Simulation summary

formula; symmetry; case; functional; result
Pd₇Cu; I4/mmm, No. 139; on the lattice of Ag7Cu; SevenNet-l3i5 (machine-learned potential); B0 61 GPa
uranium trioxide; Pm-3m, No. 221; -; SevenNet-0 (machine-learned potential); total-energy difference E − E_P212121 -65.14 meV atom⁻¹